DFT results

| crystal | method | remark | distance to the nearest Ta atom (at its lowest site) [Å] | height above the clean surface's outermost atom (at its lowest site) [Å] | Bader charge (at its lowest site) [e] | magnitude of its Hirshfeld spin moment (at its lowest site) [μB] |
|---|---|---|---|---|---|---|
| lone Mn ad-atom on Ta(100) | r2SCAN+rVV10 | functionals disagree on its spin | 2.73 | 1.62 | -0.32 | 3.78 |